Simulation summary

alpha-quartz silica, germanium-copper pair (Ge_{Si}–Cu_{i}), lowest-energy configuration for each charge state
functional: DD-r2SCAN
remark: the supercell may bias an open shell's anisotropy; not checked against measurements
algebraically smallest eigenvalue of P_ij, the elastic dipole tensor, in the +2 charge state with E_F at the valence-band edge (positive if the crystal expands): -2.4 eV
elastic dipole P_mid (intermediate eigenvalue, positive for outward expansion of the crystal), charge +2, E_F = VBM: -0.6 eV
highest principal component of the elastic dipole tensor, P_max (charge state +2, Fermi level at the valence band maximum, positive for expansion of the host): 4.6 eV

rhombohedral LaAlO3 [R-3c], Ca on La's site next to N on O's site, in its lowest form at each charge
functional: DD-r2SCAN
remark: rough, as the host's stress is far from linear; not checked against measurements
algebraically smallest eigenvalue of P_ij, the elastic dipole tensor, in the +2 charge state with E_F at the valence-band edge (positive if the crystal expands): -1.1 eV
elastic dipole P_mid (intermediate eigenvalue, positive for outward expansion of the crystal), charge +2, E_F = VBM: 4.3 eV
highest principal component of the elastic dipole tensor, P_max (charge state +2, Fermi level at the valence band maximum, positive for expansion of the host): 21.0 eV

monoclinic hafnium oxide [P2_1/c, No. 14], yttrium-vacancy pair (Y_{Hf}–V_{O}), lowest-energy configuration for each charge state
functional: r²SCAN
remark: the supercell may bias an open shell's anisotropy; not checked against measurements
lowest eigenvalue of the elastic dipole tensor in charge state 0 (positive for lattice expansion): 4.1 eV
median of the three elastic dipole tensor eigenvalues for the defect with charge 0 (positive when the crystal tends to expand): 4.9 eV
maximum eigenvalue of the elastic dipole tensor P_ij for q = 0 (positive = expansive): 8.6 eV

zinc-blende ZnS [F-43m, No. 216], silicon-vacancy pair (Si_{Zn}–V_{Zn}), most stable configuration on the diffusion path
functional: HSE06
remark: not checked against measurements
lowest eigenvalue of the elastic dipole tensor in charge state 0 (positive for lattice expansion): -4.5 eV
median of the three elastic dipole tensor eigenvalues for the defect with charge 0 (positive when the crystal tends to expand): -4.5 eV
maximum eigenvalue of the elastic dipole tensor P_ij for q = 0 (positive = expansive): -2.5 eV

wurtzite AlN [P63mc], Ti on Al's site next to Zr on Al's site, in its lowest form at each charge
functional: DD-r2SCAN
remark: not checked against measurements
lowest eigenvalue of the elastic dipole tensor in charge state 0 (positive for lattice expansion): 6.4 eV
median of the three elastic dipole tensor eigenvalues for the defect with charge 0 (positive when the crystal tends to expand): 26.1 eV
maximum eigenvalue of the elastic dipole tensor P_ij for q = 0 (positive = expansive): 26.1 eV

cubic boron nitride, tantalum interstitial, most stable configuration on the diffusion path
functional: r²SCAN
remark: not checked against measurements
algebraically smallest eigenvalue of P_ij, the elastic dipole tensor, in the +2 charge state with E_F at the valence-band edge (positive if the crystal expands): 44.0 eV
elastic dipole P_mid (intermediate eigenvalue, positive for outward expansion of the crystal), charge +2, E_F = VBM: 59.3 eV
highest principal component of the elastic dipole tensor, P_max (charge state +2, Fermi level at the valence band maximum, positive for expansion of the host): 87.1 eV

GaN (gallium nitride), manganese-zinc pair (Mn_{Ga}–Zn_{Ga}), lowest-energy configuration for each charge state
functional: r²SCAN
remark: not checked against measurements
algebraically smallest eigenvalue of P_ij, the elastic dipole tensor, in the -1 charge state with E_F at the valence-band edge (positive if the crystal expands): -0.4 eV
elastic dipole P_mid (intermediate eigenvalue, positive for outward expansion of the crystal), charge -1, E_F = VBM: 4.6 eV
highest principal component of the elastic dipole tensor, P_max (charge state -1, Fermi level at the valence band maximum, positive for expansion of the host): 5.9 eV

zinc-blende SiGe, silicon-site nickel, atomically ordered alloy, global-minimum geometry for each charge state q
functional: DD-r2SCAN
remark: the same atoms are lower as another defect; the spin is unsure; not checked against measurements
lowest eigenvalue of the elastic dipole tensor in charge state 0 (positive for lattice expansion): -6.5 eV
median of the three elastic dipole tensor eigenvalues for the defect with charge 0 (positive when the crystal tends to expand): -0.1 eV
maximum eigenvalue of the elastic dipole tensor P_ij for q = 0 (positive = expansive): -0.1 eV

GaAs (gallium arsenide), beryllium-vacancy pair (Be_{Ga}–V_{As}), lowest-energy configuration for each charge state
functional: r²SCAN
algebraically smallest eigenvalue of P_ij, the elastic dipole tensor, in the +2 charge state with E_F at the valence-band edge (positive if the crystal expands): 4.5 eV
elastic dipole P_mid (intermediate eigenvalue, positive for outward expansion of the crystal), charge +2, E_F = VBM: 4.5 eV
highest principal component of the elastic dipole tensor, P_max (charge state +2, Fermi level at the valence band maximum, positive for expansion of the host): 5.7 eV

tetragonal rutile tin dioxide, aluminum-aluminum pair (Al_{Sn}–Al_{Sn}), lowest-energy configuration for each charge state
functional: HSEsol
remark: the supercell may bias an open shell's anisotropy; not checked against measurements
algebraically smallest eigenvalue of P_ij, the elastic dipole tensor, in the -1 charge state with E_F at the valence-band edge (positive if the crystal expands): -27.1 eV
elastic dipole P_mid (intermediate eigenvalue, positive for outward expansion of the crystal), charge -1, E_F = VBM: -22.0 eV
highest principal component of the elastic dipole tensor, P_max (charge state -1, Fermi level at the valence band maximum, positive for expansion of the host): -12.6 eV

A-type lanthanum oxide, strontium-vacancy pair (Sr_{La}–V_{O}), lowest-energy configuration for each charge state
functional: DD-r2SCAN
remark: the supercell may bias an open shell's anisotropy; not checked against measurements
lowest eigenvalue of the elastic dipole tensor in charge state 0 (positive for lattice expansion): 2.5 eV
median of the three elastic dipole tensor eigenvalues for the defect with charge 0 (positive when the crystal tends to expand): 5.8 eV
maximum eigenvalue of the elastic dipole tensor P_ij for q = 0 (positive = expansive): 6.7 eV

zircon-type hafnium silicate, molybdenum interstitial, most stable configuration on the diffusion path
functional: HSE06
remark: the supercell may bias an open shell's anisotropy; not checked against measurements
algebraically smallest eigenvalue of P_ij, the elastic dipole tensor, in the +2 charge state with E_F at the valence-band edge (positive if the crystal expands): 12.4 eV
elastic dipole P_mid (intermediate eigenvalue, positive for outward expansion of the crystal), charge +2, E_F = VBM: 12.9 eV
highest principal component of the elastic dipole tensor, P_max (charge state +2, Fermi level at the valence band maximum, positive for expansion of the host): 26.1 eV

cubic diamond (carbon), beryllium-tin pair (Be_{C}–Sn_{C}), lowest-energy configuration for each charge state
functional: HSE06
lowest eigenvalue of the elastic dipole tensor in charge state 0 (positive for lattice expansion): 23.3 eV
median of the three elastic dipole tensor eigenvalues for the defect with charge 0 (positive when the crystal tends to expand): 57.5 eV
maximum eigenvalue of the elastic dipole tensor P_ij for q = 0 (positive = expansive): 57.5 eV

4H-SiC [P63mc], B on C's site next to Be on Si's site, in its lowest form at each charge
functional: DD-r2SCAN
remark: not checked against measurements
algebraically smallest eigenvalue of P_ij, the elastic dipole tensor, in the -2 charge state with E_F at the valence-band edge (positive if the crystal expands): 0.3 eV
elastic dipole P_mid (intermediate eigenvalue, positive for outward expansion of the crystal), charge -2, E_F = VBM: 5.3 eV
highest principal component of the elastic dipole tensor, P_max (charge state -2, Fermi level at the valence band maximum, positive for expansion of the host): 13.5 eV

hexagonal germanium dioxide, gold interstitial, most stable configuration on the diffusion path
functional: HSE06
remark: a rival form or path lies close; not checked against measurements
algebraically smallest eigenvalue of P_ij, the elastic dipole tensor, in the +1 charge state with E_F at the valence-band edge (positive if the crystal expands): 3.1 eV
elastic dipole P_mid (intermediate eigenvalue, positive for outward expansion of the crystal), charge +1, E_F = VBM: 3.6 eV
highest principal component of the elastic dipole tensor, P_max (charge state +1, Fermi level at the valence band maximum, positive for expansion of the host): 6.5 eV

MgO [Fm-3m], Rh on Mg's site, in its lowest form at each charge
functional: DD-r2SCAN
remark: the supercell may bias an open shell's anisotropy; not checked against measurements
lowest eigenvalue of the elastic dipole tensor in charge state 0 (positive for lattice expansion): 1.8 eV
median of the three elastic dipole tensor eigenvalues for the defect with charge 0 (positive when the crystal tends to expand): 1.8 eV
maximum eigenvalue of the elastic dipole tensor P_ij for q = 0 (positive = expansive): 9.9 eV

diamond-cubic Ge [Fd-3m], In on Ge's site next to a vacancy of Ge, in its lowest form at each charge
functional: HSE06
algebraically smallest eigenvalue of P_ij, the elastic dipole tensor, in the -2 charge state with E_F at the valence-band edge (positive if the crystal expands): -18.5 eV
elastic dipole P_mid (intermediate eigenvalue, positive for outward expansion of the crystal), charge -2, E_F = VBM: -3.1 eV
highest principal component of the elastic dipole tensor, P_max (charge state -2, Fermi level at the valence band maximum, positive for expansion of the host): 2.1 eV

alpha-alumina, chlorine-zinc pair (Cl_{O}–Zn_{Al}), lowest-energy configuration for each charge state
functional: HSE06
remark: the supercell may bias an open shell's anisotropy; not checked against measurements
algebraically smallest eigenvalue of P_ij, the elastic dipole tensor, in the +1 charge state with E_F at the valence-band edge (positive if the crystal expands): 23.1 eV
elastic dipole P_mid (intermediate eigenvalue, positive for outward expansion of the crystal), charge +1, E_F = VBM: 25.5 eV
highest principal component of the elastic dipole tensor, P_max (charge state +1, Fermi level at the valence band maximum, positive for expansion of the host): 35.4 eV

Si (silicon), gold-selenium pair (Au_{Si}–Se_{Si}), lowest-energy configuration for each charge state
functional: DD-r2SCAN
algebraically smallest eigenvalue of P_ij, the elastic dipole tensor, in the -1 charge state with E_F at the valence-band edge (positive if the crystal expands): 4.1 eV
elastic dipole P_mid (intermediate eigenvalue, positive for outward expansion of the crystal), charge -1, E_F = VBM: 5.3 eV
highest principal component of the elastic dipole tensor, P_max (charge state -1, Fermi level at the valence band maximum, positive for expansion of the host): 5.3 eV

cubic Y2O3 [Ia-3], Ca on Y's site next to Hf on Y's site, in its lowest form at each charge
functional: HSE06
remark: the supercell may bias an open shell's anisotropy; unreliable, as a carrier is only weakly bound; not checked against measurements
algebraically smallest eigenvalue of P_ij, the elastic dipole tensor, in the -1 charge state with E_F at the valence-band edge (positive if the crystal expands): -3.5 eV
elastic dipole P_mid (intermediate eigenvalue, positive for outward expansion of the crystal), charge -1, E_F = VBM: -3.0 eV
highest principal component of the elastic dipole tensor, P_max (charge state -1, Fermi level at the valence band maximum, positive for expansion of the host): -0.3 eV

HfZrO4 (HZO) [Pc, No. 7], yttrium-hydrogen pair (Y_{Hf}–H_{i}), atomically ordered alloy, global-minimum geometry for each charge state q
functional: r²SCAN
remark: not checked against measurements
lowest eigenvalue of the elastic dipole tensor in charge state 0 (positive for lattice expansion): 8.0 eV
median of the three elastic dipole tensor eigenvalues for the defect with charge 0 (positive when the crystal tends to expand): 11.5 eV
maximum eigenvalue of the elastic dipole tensor P_ij for q = 0 (positive = expansive): 13.3 eV

cubic BAs [F-43m], Si on B's site next to a vacancy of B, in its lowest form at each charge
functional: DD-r2SCAN
remark: not checked against measurements
algebraically smallest eigenvalue of P_ij, the elastic dipole tensor, in the -2 charge state with E_F at the valence-band edge (positive if the crystal expands): 8.5 eV
elastic dipole P_mid (intermediate eigenvalue, positive for outward expansion of the crystal), charge -2, E_F = VBM: 11.1 eV
highest principal component of the elastic dipole tensor, P_max (charge state -2, Fermi level at the valence band maximum, positive for expansion of the host): 11.4 eV

CuAu-I ordered GaInAs2 [P-4m2, No. 115], tin-vacancy pair (Sn_{In}–V_{In}), atomically ordered alloy, global-minimum geometry for each charge state q
functional: HSE06
remark: the spin is unsure; not checked against measurements
lowest eigenvalue of the elastic dipole tensor in charge state 0 (positive for lattice expansion): -12.5 eV
median of the three elastic dipole tensor eigenvalues for the defect with charge 0 (positive when the crystal tends to expand): -8.3 eV
maximum eigenvalue of the elastic dipole tensor P_ij for q = 0 (positive = expansive): -4.6 eV

monoclinic gallium oxide, titanium-vacancy pair (Ti_{Ga}–V_{Ga}), lowest-energy configuration for each charge state
functional: HSE06
remark: not checked against measurements
algebraically smallest eigenvalue of P_ij, the elastic dipole tensor, in the -2 charge state with E_F at the valence-band edge (positive if the crystal expands): -8.1 eV
elastic dipole P_mid (intermediate eigenvalue, positive for outward expansion of the crystal), charge -2, E_F = VBM: 6.5 eV
highest principal component of the elastic dipole tensor, P_max (charge state -2, Fermi level at the valence band maximum, positive for expansion of the host): 9.3 eV

zinc-blende AlAs [F-43m], interstitial Br, in the lowest form on its migration path
functional: HSE06
remark: not checked against measurements
algebraically smallest eigenvalue of P_ij, the elastic dipole tensor, in the +1 charge state with E_F at the valence-band edge (positive if the crystal expands): 6.0 eV
elastic dipole P_mid (intermediate eigenvalue, positive for outward expansion of the crystal), charge +1, E_F = VBM: 7.6 eV
highest principal component of the elastic dipole tensor, P_max (charge state +1, Fermi level at the valence band maximum, positive for expansion of the host): 23.2 eV

CaF2 [Fm-3m], O on F's site next to a vacancy of F, in its lowest form at each charge
functional: HSE06
remark: the supercell may bias an open shell's anisotropy; not checked against measurements
algebraically smallest eigenvalue of P_ij, the elastic dipole tensor, in the -1 charge state with E_F at the valence-band edge (positive if the crystal expands): 2.9 eV
elastic dipole P_mid (intermediate eigenvalue, positive for outward expansion of the crystal), charge -1, E_F = VBM: 3.5 eV
highest principal component of the elastic dipole tensor, P_max (charge state -1, Fermi level at the valence band maximum, positive for expansion of the host): 3.7 eV

monoclinic ZrO2 [P21/c], N on O's site next to Sr on Zr's site, in its lowest form at each charge
functional: HSE06
remark: the supercell may bias an open shell's anisotropy; not checked against measurements
algebraically smallest eigenvalue of P_ij, the elastic dipole tensor, in the +2 charge state with E_F at the valence-band edge (positive if the crystal expands): 14.7 eV
elastic dipole P_mid (intermediate eigenvalue, positive for outward expansion of the crystal), charge +2, E_F = VBM: 17.8 eV
highest principal component of the elastic dipole tensor, P_max (charge state +2, Fermi level at the valence band maximum, positive for expansion of the host): 27.2 eV

cubic scandium oxide [Ia-3, No. 206], fluorine-magnesium pair (F_{O}–Mg_{Sc}), lowest-energy configuration for each charge state
functional: HSE06
remark: the pair may not be bound; not checked against measurements
algebraically smallest eigenvalue of P_ij, the elastic dipole tensor, in the -2 charge state with E_F at the valence-band edge (positive if the crystal expands): 3.2 eV
elastic dipole P_mid (intermediate eigenvalue, positive for outward expansion of the crystal), charge -2, E_F = VBM: 6.5 eV
highest principal component of the elastic dipole tensor, P_max (charge state -2, Fermi level at the valence band maximum, positive for expansion of the host): 7.0 eV

ZrSiO4 [I41/amd], F on O's site next to N on O's site, in its lowest form at each charge
functional: r²SCAN
remark: not checked against measurements
lowest eigenvalue of the elastic dipole tensor in charge state 0 (positive for lattice expansion): 2.0 eV
median of the three elastic dipole tensor eigenvalues for the defect with charge 0 (positive when the crystal tends to expand): 2.8 eV
maximum eigenvalue of the elastic dipole tensor P_ij for q = 0 (positive = expansive): 8.8 eV

α-Ti [P63/mmc], Rh on Ti's site
functional: r²SCAN
remark: the same calculation in PBEsol missed its lab check
lowest eigenvalue of the elastic dipole tensor (positive for lattice expansion): -5.4 eV
intermediate eigenvalue of the elastic dipole tensor (positive for lattice expansion): -3.9 eV
largest principal value of the elastic dipole tensor (positive for lattice expansion): -3.9 eV